Calculated properties

TASK gives HTeY [No. 194] an electron effective mass of 0.37 m_e.
PBEsol gives Sr3Lu4O9 [R3] an electron effective mass of 0.39 m_e.
r2SCAN+D4 predicts that Ca2LiO2Br [R-3m] has an electron effective mass of 0.55 m_e.
PBEsol predicts that F₆Fr₃La [No. 87] has an electron effective mass of 0.41 m_e.
PBEsol gives Al₄InN₅ [No. 82] an electron effective mass of 0.26 m_e.
PBEsol gives BiCaO₆P [No. 149] an electron effective mass of 0.46 m_e.
BLYP gives Na2PdClBr3 [Amm2] an electron effective mass of 0.74 m_e.
MS-B86bl gives Al₅Bi₂PSb₂ [No. 160] (remark: doubtful: the gap is so narrow that the bands may be inverted) an electron effective mass of 0.10 m_e.
LDA gives KSe₃Tl [No. 36] (remark: doubtful: the gap is so narrow that the bands may be inverted) an electron effective mass of 0.24 m_e.
r2SCAN gives Be2LiGaSe4 [I-42m] an electron effective mass of 0.43 m_e.
LDA gives Ta3NbCo4Ge4 [P-43m] an electron effective mass of 1.52 m_e.
LAK predicts that CN₂Zn [No. 166] has an electron effective mass of 0.65 m_e.
r2SCAN predicts that BiKSTe [No. 160] has an electron effective mass of 0.20 m_e.
mBEEF predicts that CdRhScZn₃ [No. 160] has an electron effective mass of 0.97 m_e.
r2SCAN predicts that Cl₂O₂Pb₂Sr [No. 12] has an electron effective mass of 0.58 m_e.
HSE06 predicts that CdSe₂Te₃Zn₄ [No. 160] has an electron effective mass of 0.13 m_e.
r2SCAN predicts that IrNbPb [No. 216] has an electron effective mass of 0.27 m_e.
r2SCAN predicts that BaCCdF₂O₃ [No. 176] has an electron effective mass of 0.52 m_e.
SCAN+rVV10 gives InO₃Sb [No. 33] an electron effective mass of 1.33 m_e.
HSE06 predicts that Au₃RbTe₂ [No. 164] has an electron effective mass of 0.48 m_e.
r2SCAN predicts that Ca₄S₅Sr [No. 12] (remark: doubtful) has an electron effective mass of 0.42 m_e.
rev-vdW-DF2 predicts that CCuNO [No. 11] has an electron effective mass of 1.21 m_e.
r2SCAN gives HgMgO₆Zn₄ [No. 5] an electron effective mass of 0.20 m_e.
r2SCAN predicts that Al₃As₂P [No. 156] has an electron effective mass of 0.32 m_e.
TASK predicts that KNaO₄Se [No. 82] has an electron effective mass of 1.04 m_e.
HSE06+D3(BJ) gives Y4O4IBr3 [Cm] an electron effective mass of 1.15 m_e.
HSE06 gives InN₂Sc [No. 129] an electron effective mass of 0.35 m_e.
MGGAC predicts that As₃SbSi₂Zn₂ [No. 5] has an electron effective mass of 0.27 m_e.
SG4 gives F₅KTi [No. 71] (remark: doubtful) an electron effective mass of 3.99 m_e.
r2SCAN predicts that Ga₃In₂P₃S₃ [No. 25] has an electron effective mass of 0.18 m_e.
HSE06 gives BaSrSn2Te4 [P2/m] an electron effective mass of 0.22 m_e.
r2SCAN gives Ba₂O₆PdZr [No. 225] (remark: doubtful) an electron effective mass of 0.38 m_e.